Simulation summary

1. α-WB [I41/amd], (112) surface: DFT-PBEsol E_surf 2.71 J m⁻²